First-principles data

1. vacant In site near the interface of HfO<sub>2</sub> with In-terminated InAs(001), 6.7 Å into the InAs from interface 2, the lower cation-terminated (001) face of InAs against HfO2, at a site bonded to 4 As: DFT-HSE06 (remark: one site in one model; one charge is only metastable; the defect moves or rebonds away from this site; this method missed its lab check) transition level above valence band of InAs (+3/+2) 0.57 eV, transition level below conduction band of InAs (+3/+2) -0.32 eV, transition level above valence band of amorphous HfO2 (+3/+2) 2.64 eV, transition level below conduction band of amorphous HfO2 (+3/+2) 2.91 eV, transition level above valence band of InAs (+2/+1) -0.32 eV, transition level below conduction band of InAs (+2/+1) 0.56 eV